{"compound": "gaseous Nb(NEt2)2", "system": "name: bis(diethylamido)niobium", "method": "G0W0@ωB97X-D3(BJ)//ωB97X-D3(BJ)", "remark": "not checked against measurements", "binding energy of occupied level 7 counted down from the HOMO, degenerate levels counted once [eV]": 10.8, "binding energy of occupied level 8 counted down from the HOMO, degenerate levels counted once [eV]": 12.3, "binding energy of occupied level 9 counted down from the HOMO, degenerate levels counted once [eV]": 12.5, "binding energy of occupied level 10 counted down from the HOMO, degenerate levels counted once [eV]": 13.0, "binding energy of occupied level 11 counted down from the HOMO, degenerate levels counted once [eV]": 13.1, "binding energy of occupied level 12 counted down from the HOMO, degenerate levels counted once [eV]": 13.6}